DFT results

At the r2SCAN-D4//ωB97X-D3(BJ) level, the fragmentation of an isolated NiCl2(NH3) molecule into NiCl2⁻ and NH3 upon electron attachment (remark: not checked against measurements) shows a thermodynamic energy threshold E_thr at 0 K of -1.46 eV.
At the B2GP-PLYP-D3(BJ)//ωB97X-D3(BJ) level, dissociative electron capture by LaF to give La + F⁻ in the gas phase (remark: not checked against measurements; includes a large, rough spin-orbit shift; spin-contaminated; an atom's spin-orbit lowering may be too small) shows a thermodynamic energy threshold E_thr at 0 K of 3.26 eV.
According to ωB97M-V//ωB97X-D3(BJ), the gas-phase dissociative electron attachment e⁻ + InCl2(NMe3) → InCl(NMe3) + Cl⁻ (remark: not checked against measurements) has a thermodynamic energy threshold E_thr at 0 K of -1.15 eV.
According to ωB97M-V//ωB97X-D3(BJ), the gas-phase reaction GaFCl2⁻ → GaCl2⁻ + F (remark: not checked against measurements) has a D(0 K) of 3.92 eV.
At the r2SCAN+rVV10 level, AlCl3 adsorbed on amorphous SiO2 with 4.1 OH per nm² (coverage 0.69 per nm², intact) (remark: this method missed its lab check; one small patch, and a learned potential made the glass; counts from the monomer, though the vapour can be largely dimers; the surface is metastable, as it has a lower form) shows an electronic adsorption energy ΔE_ads, exothermic negative of -1.85 eV.
According to r²SCAN, Cu (Fm-3m) (stretched along [111] with all other stress components relaxed to a constant 2 GPa hydrostatic tension, stress and strain in excess of their hydrostatic values) (remark: past the first instability in r2SCAN) has an enthalpy per atom at 22.5% tensile strain relative to zero strain of 238.7 meV atom⁻¹, an enthalpy per atom at 25% tensile strain relative to zero strain of 276.1 meV atom⁻¹ and an enthalpy per atom at 27.5% tensile strain relative to zero strain of 312.4 meV atom⁻¹.
According to ωB97M-V//ωB97X-D3(BJ), the gas-phase ion-pair formation e⁻ + LaCl3(OH2) → LaCl3⁻ + H2O⁺ + e⁻ (remark: not checked against measurements) has a thermodynamic energy threshold E_thr at 0 K of 12.13 eV.
At the transition-state theory on r2SCAN+rVV10 (no better than guessing on published processes) level, the initial uptake of (ethylcyclopentadienyl)(pyrrolyl)ruthenium with no inhibitor on bare Co(0001) versus amorphous SiO2 with 4.1 OH per nm² (precursor at 10 Pa) (remark: this method missed its lab check on sticking probabilities; first steps on ideal surfaces, not a film's selectivity; one patch of a glass that a learned potential made; the limits are for a further step that takes 1 s or no time; the slab has a lower form; this approach missed its lab check on selectivity; uptake on Co(0001) may be too high; uptake on SiO2 is rough) shows a lower limit of the common logarithm of the Co(0001)-to-SiO2 uptake-rate ratio at 150 °C of 0.0 and an orders of magnitude by which uptake on Co(0001) is faster than on SiO2 at 150 °C, upper limit of 7.1.